First-principles data

| compound | symmetry | method | result |
|---|---|---|---|
| VSb (vanadium monoantimonide) | Cmcm | r²SCAN, harmonic | frequency of the lowest-lying optic mode at the Brillouin-zone centre (r²SCAN, imaginary taken as negative) 129 cm⁻¹; highest zone-centre mode frequency from r²SCAN, neglecting LO–TO splitting 262 cm⁻¹; lowest wavenumber of the cell-doubling phonons calculated with r2SCAN (negative if imaginary) 61 cm⁻¹; r2SCAN most negative phonon frequency (0 if no imaginary modes) 0 cm⁻¹; highest frequency in the r²SCAN phonon dispersion 271 cm⁻¹; average phonon frequency (r2SCAN) 168 cm⁻¹ |
| BiNi2O6 | P-31m | r²SCAN, harmonic | frequency of the lowest-lying optic mode at the Brillouin-zone centre (r²SCAN, imaginary taken as negative) 142 cm⁻¹; highest zone-centre mode frequency from r²SCAN, neglecting LO–TO splitting 633 cm⁻¹; lowest wavenumber of the cell-doubling phonons calculated with r2SCAN (negative if imaginary) -113 cm⁻¹; r2SCAN most negative phonon frequency (0 if no imaginary modes) -113 cm⁻¹; highest frequency in the r²SCAN phonon dispersion 633 cm⁻¹ |
| N4Si2W | P-6m2 | r²SCAN+rVV10, harmonic | frequency of the lowest-lying optic mode at the Brillouin-zone centre (r²SCAN, imaginary taken as negative) 15 cm⁻¹; highest zone-centre mode frequency from r²SCAN, neglecting LO–TO splitting 1084 cm⁻¹; lowest wavenumber of the cell-doubling phonons calculated with r2SCAN (negative if imaginary) 8 cm⁻¹; r2SCAN most negative phonon frequency (0 if no imaginary modes) 0 cm⁻¹; highest frequency in the r²SCAN phonon dispersion 1084 cm⁻¹; average phonon frequency (r2SCAN) 578 cm⁻¹ |
| Al7C7NaY2 | P-6m2 | r²SCAN, harmonic | frequency of the lowest-lying optic mode at the Brillouin-zone centre (r²SCAN, imaginary taken as negative) 62 cm⁻¹; highest zone-centre mode frequency from r²SCAN, neglecting LO–TO splitting 833 cm⁻¹; lowest wavenumber of the cell-doubling phonons calculated with r2SCAN (negative if imaginary) -79 cm⁻¹; r2SCAN most negative phonon frequency (0 if no imaginary modes) -79 cm⁻¹; highest frequency in the r²SCAN phonon dispersion 854 cm⁻¹ |
| Nb2O3 (diniobium trioxide) | P4/mmm | r²SCAN, harmonic | frequency of the lowest-lying optic mode at the Brillouin-zone centre (r²SCAN, imaginary taken as negative) -260 cm⁻¹; highest zone-centre mode frequency from r²SCAN, neglecting LO–TO splitting 639 cm⁻¹; lowest wavenumber of the cell-doubling phonons calculated with r2SCAN (negative if imaginary) -287 cm⁻¹; r2SCAN most negative phonon frequency (0 if no imaginary modes) -287 cm⁻¹; highest frequency in the r²SCAN phonon dispersion 720 cm⁻¹ |
| Sc2GeSe4 | Fd-3m | r²SCAN+rVV10, harmonic | frequency of the lowest-lying optic mode at the Brillouin-zone centre (r²SCAN, imaginary taken as negative) 70 cm⁻¹; highest zone-centre mode frequency from r²SCAN, neglecting LO–TO splitting 285 cm⁻¹; lowest wavenumber of the cell-doubling phonons calculated with r2SCAN (negative if imaginary) -13 cm⁻¹; r2SCAN most negative phonon frequency (0 if no imaginary modes) -13 cm⁻¹; highest frequency in the r²SCAN phonon dispersion 285 cm⁻¹ |
| Ge2Sr5Te2 | Cmce | r²SCAN+rVV10, harmonic | frequency of the lowest-lying optic mode at the Brillouin-zone centre (r²SCAN, imaginary taken as negative) 54 cm⁻¹; highest zone-centre mode frequency from r²SCAN, neglecting LO–TO splitting 173 cm⁻¹; lowest wavenumber of the cell-doubling phonons calculated with r2SCAN (negative if imaginary) 27 cm⁻¹; r2SCAN most negative phonon frequency (0 if no imaginary modes) 0 cm⁻¹; highest frequency in the r²SCAN phonon dispersion 174 cm⁻¹; average phonon frequency (r2SCAN) 107 cm⁻¹ |
| Hf2N2Te | P42/mmc | r²SCAN, harmonic | frequency of the lowest-lying optic mode at the Brillouin-zone centre (r²SCAN, imaginary taken as negative) 19 cm⁻¹; highest zone-centre mode frequency from r²SCAN, neglecting LO–TO splitting 706 cm⁻¹; lowest wavenumber of the cell-doubling phonons calculated with r2SCAN (negative if imaginary) -21 cm⁻¹; r2SCAN most negative phonon frequency (0 if no imaginary modes) -21 cm⁻¹; highest frequency in the r²SCAN phonon dispersion 809 cm⁻¹ |